Sr3Mn2O7 (space group I4/mmm), neutral Mn vacancy, 48-atom cell, from the pure elements / hybrid DFT (HSE06) (remark: not the ground state; doubtful: it includes the strain energy of another functional's geometry) / ΔEf: 10.75 eV
Cr3Si-type AlMo3, niobium substituting for aluminum (NbAl), Nb doping level: 25% / hybrid DFT (HSE06) / near-Fermi-level density of states (DOS, window half-width ≈ 0.4 eV): 0.416 states/eV per atom
Pt3B (space group No. 182), carbon substituting for boron (CB), 1/6 substitution / DFT (PBEsol) (remark: doubtful) / ΔE_sub: 2.17 eV
MgCaSb (space group No. 139), scandium substituting for calcium (ScCa), 1/18 substitution / DFT (PBEsol) / near-Fermi-level density of states (DOS, window half-width ≈ 0.4 eV): 0.240 states/eV per atom
Zr3Mn3Ir3Si2Ge (space group Imm2) / DFT (PBEsol) / longitudinal acoustic velocity (polycrystalline average): 5.505 km/s / polycrystalline shear wave velocity: 2.730 km/s / elastic Debye temperature θD: 376.4 K
Al3P2As (space group No. 156), silicon substituting for arsenic (SiAs), 1/4 substitution / hybrid DFT (HSE06) (remark: doubtful) / theoretical largest spacing between adjacent energy levels near the Fermi level: 1.262 eV
Ti6FeCo (space group C2/m) / vdW-DF / near-Fermi-level density of states (DOS, window half-width ≈ 0.4 eV): 1.183 states/eV per atom
Cd3ZnS4 (space group Pm), neutral Cd vacancy (site 2 of 6), 32-atom cell / r²SCAN+D4 (remark: doubtful: the moment doesn't fit the electron count, so bands are partly filled on this k-mesh) / total spin magnetic moment of the cell: 1.553 Bohr magnetons / maximum local spin moment: 0.267 Bohr magnetons
Ti5As2S (space group No. 55), oxygen substituting for sulfur (OS), 1/4 substitution / BEEF-vdW (remark: doubtful: it includes the strain energy of another functional's geometry) / ΔE_sub: -1.83 eV
Sr2KRbI6 (space group No. 146) / hybrid DFT (HSE06) / unit-cell edge length a: 8.767 Å / c lattice constant: 22.48 Å
TlK2AsCl6 (space group No. 146), neutral thallium self-interstitial (Tl_{i}), 30-atom host supercell / hybrid DFT (HSE06) (remark: doubtful: the run may have ended in a false, metastable or unconverged electronic or spin state) / theoretical largest spacing between adjacent energy levels near the Fermi level: 2.171 eV / theoretical E_LUMO − E_HOMO: 0.548 eV
Mo6NbTa5 (space group No. 71), (001) surface plane, 20.3 Å thin film / DFT (LDA) (remark: doubtful: it includes the strain energy of another functional's geometry) / γ_surf: 3.28 J/m²
Hg4SSe2Te (space group P1), neutral Se vacancy (site 1 of 2), 32-atom cell / hybrid DFT (HSE06) / theoretical largest spacing between adjacent energy levels near the Fermi level: 0.769 eV / theoretical E_LUMO − E_HOMO: 0.769 eV
Ni2Pt4CoFe (space group No. 139) / HSE12s / near-Fermi-level density of states (DOS, window half-width ≈ 0.2 eV): 0.265 states/eV per atom / spin polarisation near the Fermi level: -21.44 % / maximum local spin moment: 3.813 Bohr magnetons
Hf2CSb (space group No. 166), nitrogen substituting for carbon (NC), 1/7 substitution / hybrid DFT (HSE06) / ΔE_sub: -0.89 eV
CaP (space group No. 189) / r²SCAN+D4 / median optical transition energy: 4.425 eV